| compound | case | method | remark | thermochemical threshold energy at 0 K [eV] |
|---|---|---|---|---|
| the gas-phase ion-pair formation e⁻ + SiF2(NMe2) → SiF2⁻ + NMe2⁺ (rearranged) + e⁻ | - | r2SCAN-D4//ωB97X-D3(BJ) | not checked against measurements | 7.66 |
| gas-phase dissociative ionization e⁻ + Mg(SMe)2 → Mg(SMe) + SMe⁺ (rearranged) + 2 e⁻ | - | B2GP-PLYP-D3(BJ)//ωB97X-D3(BJ) | not checked against measurements | 11.04 |
| gas-phase dissociative ionization e⁻ + Cu(acac)(C2Me2) → Cu(acac)⁺ + MeC≡CMe + 2 e⁻ | C2Me2: 2-butyne, acac: acetylacetonato | ωB97M-V//ωB97X-D3(BJ) | not checked against measurements; the double hybrid and the other functionals disagree | 9.27 |
| gas-phase dissociative ionization e⁻ + Nb(SiMe3)Cl4 → Nb(SiMe3)Cl3⁺ + Cl + 2 e⁻ | - | PBE0-D3(BJ)//ωB97X-D3(BJ) | not checked against measurements; a ground state's spin is unsure | 10.48 |
| gas-phase dissociative electron attachment e⁻ + Mg(NH2)(NHtBu) → Mg(NH2) + NHtBu⁻ | - | PBE0-D3(BJ)//ωB97X-D3(BJ) | not checked against measurements | 2.51 |
| dissociative (e,2e) reaction of gas-phase WF5(OH) leading to neutral WF4(OH) and the F⁺ ion | - | CCSD(T)//ωB97X-D3(BJ) | not checked against measurements | 22.08 |
| gas-phase ion-pair formation e⁻ + CoCp(CO)(py) → CoCp(py)⁻ + CO⁺ + e⁻ | py: pyridine | B2GP-PLYP-D3(BJ)//ωB97X-D3(BJ) | not checked against measurements; the double hybrid and the other functionals disagree; a ground state's spin is unsure; spin-contaminated | 13.95 |
| the gas-phase ion-pair formation e⁻ + FeCp(CO) → FeCp⁻ + CO⁺ + e⁻ | - | CCSD(T)//ωB97X-D3(BJ) | not checked against measurements; some of this molecule's thresholds have a large triples correction | 14.99 |
| gas-phase dissociative electron attachment e⁻ + Hf(NHtBu)(OMe)3 → Hf(NHtBu)(OMe)2⁻ + OCH3 | - | r2SCAN-D4//ωB97X-D3(BJ) | not checked against measurements | 4.71 |
| gas-phase dissociative electron attachment e⁻ + Se(NH2)(NEt2) → Se(NH2) + NEt2⁻ | - | ωB97M-V//ωB97X-D3(BJ) | not checked against measurements | 1.22 |
| the gas-phase ion-pair formation e⁻ + BBr3(py) → BBr2(py)⁺ + Br⁻ + e⁻ | py: pyridine | CCSD(T)//ωB97X-D3(BJ) | not checked against measurements | 5.81 |
| gas-phase dissociative ionization e⁻ + YPhCl2 → YCl2 + Ph⁺ + 2 e⁻ | - | r2SCAN-D4//ωB97X-D3(BJ) | not checked against measurements | 11.50 |
| the gas-phase dissociative ionization e⁻ + SeMe(NiPr2) → Se(NiPr2)⁺ + CH3 + 2 e⁻ | - | PBE0-D3(BJ)//ωB97X-D3(BJ) | not checked against measurements | 9.43 |
| gas-phase dissociative electron attachment e⁻ + RuH(hfac)(CO)2 → Ru(hfac)(CO)2⁻ + H | hfac: hexafluoroacetylacetonato | B2GP-PLYP-D3(BJ)//ωB97X-D3(BJ) | not checked against measurements | -0.23 |
| the gas-phase ion-pair formation e⁻ + Sn(iPr)(NMe2) → Sn(iPr)⁻ + NMe2⁺ (rearranged) + e⁻ | - | CCSD(T)//ωB97X-D3(BJ) | not checked against measurements | 7.51 |
| gas-phase dissociative ionization e⁻ + SbH2(OtBu) → SbH2 + OtBu⁺ (rearranged) + 2 e⁻ | - | r2SCAN-D4//ωB97X-D3(BJ) | not checked against measurements | 8.45 |
| gas-phase dissociative ionization e⁻ + AlMe2(NC4H8) → AlMe2 + NC4H8⁺ (rearranged) + 2 e⁻ | ligand: pyrrolidino | B2GP-PLYP-D3(BJ)//ωB97X-D3(BJ) | not checked against measurements | 9.23 |
| gas-phase dissociative electron attachment e⁻ + Ta(CH2SiMe3)Cl4 → TaCl4 + CH2SiMe3⁻ | - | ωB97M-V//ωB97X-D3(BJ) | not checked against measurements | 1.68 |
| gas-phase dissociative electron attachment e⁻ + InCp3 → InCp2⁻ + Cp | - | B2GP-PLYP-D3(BJ)//ωB97X-D3(BJ) | not checked against measurements | -0.83 |
| gas-phase dissociative ionization e⁻ + Zr(NMe2)(OH)3 → Zr(OH)3 + NMe2⁺ (rearranged) + 2 e⁻ | - | ωB97M-V//ωB97X-D3(BJ) | not checked against measurements | 9.40 |
| gas-phase dissociative ionization e⁻ + SbH2(NEt2) → SbH(NEt2)⁺ + H + 2 e⁻ | - | ωB97M-V//ωB97X-D3(BJ) | not checked against measurements | 9.23 |
| gas-phase dissociative electron attachment e⁻ + AsCl2(OiPr) → AsCl(OiPr)⁻ + Cl | - | CCSD(T)//ωB97X-D3(BJ) | not checked against measurements | 2.00 |
| gas-phase ion-pair formation e⁻ + SiCl3(hmds) → SiCl2(hmds)⁺ (rearranged) + Cl⁻ + e⁻ | hmds: bis(trimethylsilyl)amido | B2GP-PLYP-D3(BJ)//ωB97X-D3(BJ) | not checked against measurements | 6.66 |
| gas-phase dissociative ionization e⁻ + MnCp(CO)2(N2) → MnCp(CO)(N2)⁺ + CO + 2 e⁻ | - | ωB97M-V//ωB97X-D3(BJ) | far from the other functionals; a ground state's spin is unsure | 7.60 |